Computed values

Q: What does LDA give for MnFe3 (P4/mmm) (remark: doubtful)?
A: The E − E(Cmmm) is 118.4 meV/atom.

Task: estimate the PBE result for hexagonal WO3 (P6/mmm, no. 191).
Answer: E − E(Pbcm) 33.00 meV/atom

Q: What does AM05 give for hexagonal ordered K0.5Li0.5Te (P6_3/mmc, no. 194)?
A: The volume per atom is 35.4 Å3/atom.

Task: estimate the LDA result for BaPd2As2 (P4/mmm) (remark: doubtful: it includes the strain energy of another functional's geometry).
Answer: formation energy -0.76 eV/atom

Task: estimate the GLLB-SC result for monoclinic ordered Hg0.5Zn0.5S (Cm, no. 8) ((001) biaxial strain, ε = +1.6%).
Answer: mh* (harmonic average over directions) 0.294 m_e

Task: estimate the GFN1-xTB (tight binding) result for Ga3AlN4 (Pm) (-1% biaxial strain in the (001) plane).
Answer: strain energy per atom 1.603 meV/atom and average in-plane stress (tensile positive) -2.046 GPa

Task: estimate the PET-OMat-S (machine-learned potential) result for monoclinic Zn2SnGeN4 (Pc, no. 7) ((010) biaxial strain, ε = -1.5%).
Answer: volume per atom 12.6 Å3/atom

Q: What does PBE+D3 give for tetragonal Mg6Zn2AlN (magnesium zinc aluminum nitride) (P4/mmm, no. 123) (remark: doubtful)?
A: The density of states N(E) averaged over approximately EF ± 0.2 eV is 0.459 states/eV per atom.